- LaO4N [Pmmn]: r2SCAN meta-GGA mean Bader basin volume (La) 18.4 Å³, mean Bader basin volume (N) 6.0 Å³, mean Bader basin volume (O) 13.2 Å³
- C2H6K3O8P [P-1]: r²SCAN+rVV10 mean Bader charge (K) 0.88 e, mean Bader charge (H) 0.43 e, mean Bader charge (C) 1.11 e, mean Bader charge (P) 3.83 e, mean Bader charge (O) -1.41 e